1. amorphous indium gallium zinc oxide with an atomic ratio of In:Ga:Zn = 1:4:1, 48 Ga atoms, pristine, quenched model 5: DFT-r2SCAN (remark: not checked against measurements; a learned potential made the glass) SD over atoms of the Ga 1s chemical shift (initial state) 0.32 eV, min. Ga 1s ΔEB (initial state, vs. mean) -0.52 eV, highest Ga 1s binding energy shift from the atoms' average in the initial-state approximation 0.70 eV